Calculated properties

Calculations on monoclinic La₃Rh₂In₃ (C2/m) with r²SCAN yield an imaginary dielectric function ε_2 (interband only) at 3 eV of 13 and an imaginary dielectric function ε_2 (interband only) at 5 eV of 8.1.
Calculations on La3Bi2Se (P-3m1) with r2SCAN+rVV10 yield an imaginary dielectric function ε_2 (interband only) at 0.5 eV of 27, an imaginary dielectric function ε_2 (interband only) at 0.75 eV of 5.6, an imaginary dielectric function ε_2 (interband only) at 1 eV of 2.6, an imaginary dielectric function ε_2 (interband only) at 1.25 eV of 4.2, an imaginary dielectric function ε_2 (interband only) at 1.5 eV of 5.5 and an imaginary dielectric function ε_2 (interband only) at 2 eV of 9.3.
Calculations on NbNiAs2 (Pnma) with r²SCAN yield an imaginary dielectric function ε_2 (interband only) at 3 eV of 16 and an imaginary dielectric function ε_2 (interband only) at 5 eV of 14.
Calculations on tetragonal PdAg₄Au₅ (P4/mmm) with r²SCAN yield an imaginary dielectric function ε_2 (interband only) at 3 eV of 7.3 and an imaginary dielectric function ε_2 (interband only) at 5 eV of 4.6.
Calculations on orthorhombic La₂YSn₇ (Cmmm) with r²SCAN yield an imaginary dielectric function ε_2 (interband only) at 0.5 eV of 78, an imaginary dielectric function ε_2 (interband only) at 0.75 eV of 59, an imaginary dielectric function ε_2 (interband only) at 1 eV of 45, an imaginary dielectric function ε_2 (interband only) at 1.25 eV of 36, an imaginary dielectric function ε_2 (interband only) at 1.5 eV of 34 and an imaginary dielectric function ε_2 (interband only) at 2 eV of 22.
Calculations on tetragonal ZrPd₅In₄ (P4/mmm) with r²SCAN yield an imaginary dielectric function ε_2 (interband only) at 3 eV of 10 and an imaginary dielectric function ε_2 (interband only) at 5 eV of 9.8.
Calculations on trigonal YAg₈In₃ (P3m1) with r²SCAN yield an imaginary dielectric function ε_2 (interband only) at 0.5 eV of 132, an imaginary dielectric function ε_2 (interband only) at 0.75 eV of 110, an imaginary dielectric function ε_2 (interband only) at 1 eV of 89, an imaginary dielectric function ε_2 (interband only) at 1.25 eV of 54, an imaginary dielectric function ε_2 (interband only) at 1.5 eV of 35 and an imaginary dielectric function ε_2 (interband only) at 2 eV of 17.
Calculations on tetragonal Pd₆AuGe (P4/mmm) with r²SCAN yield an imaginary dielectric function ε_2 (interband only) at 3 eV of 12 and an imaginary dielectric function ε_2 (interband only) at 5 eV of 6.2.
With r²SCAN, we obtain for tetragonal YVMnGe₂ (I4̄m2) an imaginary dielectric function ε_2 (interband only) at 0.5 eV of 34, an imaginary dielectric function ε_2 (interband only) at 0.75 eV of 19, an imaginary dielectric function ε_2 (interband only) at 1 eV of 18, an imaginary dielectric function ε_2 (interband only) at 1.25 eV of 19, an imaginary dielectric function ε_2 (interband only) at 1.5 eV of 17 and an imaginary dielectric function ε_2 (interband only) at 2 eV of 19.
With r²SCAN, we obtain for monoclinic ordered Sc₂SbTe₀.₅Se₀.₅ (P2/m) an imaginary dielectric function ε_2 (interband only) at 0.5 eV of 6.3, an imaginary dielectric function ε_2 (interband only) at 0.75 eV of 4.0, an imaginary dielectric function ε_2 (interband only) at 1 eV of 5.0, an imaginary dielectric function ε_2 (interband only) at 1.25 eV of 6.6, an imaginary dielectric function ε_2 (interband only) at 1.5 eV of 8.0 and an imaginary dielectric function ε_2 (interband only) at 2 eV of 8.5.
With r²SCAN, we obtain for rhombohedral Y₃Rh₈Zn (R3m) an imaginary dielectric function ε_2 (interband only) at 0.5 eV of 95, an imaginary dielectric function ε_2 (interband only) at 0.75 eV of 71, an imaginary dielectric function ε_2 (interband only) at 1 eV of 61, an imaginary dielectric function ε_2 (interband only) at 1.25 eV of 46, an imaginary dielectric function ε_2 (interband only) at 1.5 eV of 40 and an imaginary dielectric function ε_2 (interband only) at 2 eV of 28.
With r²SCAN, we obtain for LaNiRuAs2 (P4/nmm) an imaginary dielectric function ε_2 (interband only) at 3 eV of 13 and an imaginary dielectric function ε_2 (interband only) at 5 eV of 9.6.
With r²SCAN, we obtain for Nb6Ru5Cu (Immm) an imaginary dielectric function ε_2 (interband only) at 0.5 eV of 143, an imaginary dielectric function ε_2 (interband only) at 0.75 eV of 61, an imaginary dielectric function ε_2 (interband only) at 1 eV of 38, an imaginary dielectric function ε_2 (interband only) at 1.25 eV of 33, an imaginary dielectric function ε_2 (interband only) at 1.5 eV of 32 and an imaginary dielectric function ε_2 (interband only) at 2 eV of 30.
With r²SCAN, we obtain for tetragonal Y₂TaRu₅B₂ (P4/mbm) an imaginary dielectric function ε_2 (interband only) at 3 eV of 23 and an imaginary dielectric function ε_2 (interband only) at 5 eV of 12.
Calculations on orthorhombic Ca₃Ga₉Ge₂ (Immm) with r²SCAN yield an imaginary dielectric function ε_2 (interband only) at 3 eV of 21 and an imaginary dielectric function ε_2 (interband only) at 5 eV of 5.3.
Calculations on monoclinic Ni₂S (C2/c) with r²SCAN yield an imaginary dielectric function ε_2 (interband only) at 0.5 eV of 40, an imaginary dielectric function ε_2 (interband only) at 0.75 eV of 40, an imaginary dielectric function ε_2 (interband only) at 1 eV of 33, an imaginary dielectric function ε_2 (interband only) at 1.25 eV of 29, an imaginary dielectric function ε_2 (interband only) at 1.5 eV of 22 and an imaginary dielectric function ε_2 (interband only) at 2 eV of 17.
Calculations on rhombohedral Y₄Se₂S (R3̄m) with r2SCAN+rVV10 yield an imaginary dielectric function ε_2 (interband only) at 0.5 eV of 73, an imaginary dielectric function ε_2 (interband only) at 0.75 eV of 32, an imaginary dielectric function ε_2 (interband only) at 1 eV of 23, an imaginary dielectric function ε_2 (interband only) at 1.25 eV of 17, an imaginary dielectric function ε_2 (interband only) at 1.5 eV of 10 and an imaginary dielectric function ε_2 (interband only) at 2 eV of 7.0.
With r²SCAN, we obtain for tetragonal Sc₂InSn (P4/mmm) an imaginary dielectric function ε_2 (interband only) at 0.5 eV of 19, an imaginary dielectric function ε_2 (interband only) at 0.75 eV of 16, an imaginary dielectric function ε_2 (interband only) at 1 eV of 26, an imaginary dielectric function ε_2 (interband only) at 1.25 eV of 19, an imaginary dielectric function ε_2 (interband only) at 1.5 eV of 16 and an imaginary dielectric function ε_2 (interband only) at 2 eV of 16.
Calculations on tetragonal FeNiRh₄Ga₂ (P4/mmm) with r²SCAN yield an imaginary dielectric function ε_2 (interband only) at 0.5 eV of 10, an imaginary dielectric function ε_2 (interband only) at 0.75 eV of 15, an imaginary dielectric function ε_2 (interband only) at 1 eV of 21, an imaginary dielectric function ε_2 (interband only) at 1.25 eV of 30, an imaginary dielectric function ε_2 (interband only) at 1.5 eV of 33 and an imaginary dielectric function ε_2 (interband only) at 2 eV of 30.
With r²SCAN, we obtain for FeSi-type PdGa an imaginary dielectric function ε_2 (interband only) at 3 eV of 14 and an imaginary dielectric function ε_2 (interband only) at 5 eV of 6.4.
Calculations on Y5PtS4 (I4/mmm) with r²SCAN yield an imaginary dielectric function ε_2 (interband only) at 0.5 eV of 63, an imaginary dielectric function ε_2 (interband only) at 0.75 eV of 37, an imaginary dielectric function ε_2 (interband only) at 1 eV of 19, an imaginary dielectric function ε_2 (interband only) at 1.25 eV of 11, an imaginary dielectric function ε_2 (interband only) at 1.5 eV of 7.1 and an imaginary dielectric function ε_2 (interband only) at 2 eV of 4.2.
Calculations on orthorhombic La₃Zn₂Si₃ (Cmcm) with r²SCAN yield an imaginary dielectric function ε_2 (interband only) at 3 eV of 13 and an imaginary dielectric function ε_2 (interband only) at 5 eV of 9.6.
With r²SCAN, we obtain for orthorhombic MgTaPt₂ (Pmm2) an imaginary dielectric function ε_2 (interband only) at 3 eV of 12 and an imaginary dielectric function ε_2 (interband only) at 5 eV of 9.9.
Calculations on orthorhombic ScSe (scandium monoselenide) (Cmcm) with r2SCAN+rVV10 yield an imaginary dielectric function ε_2 (interband only) at 3 eV of 2.5 and an imaginary dielectric function ε_2 (interband only) at 5 eV of 6.5.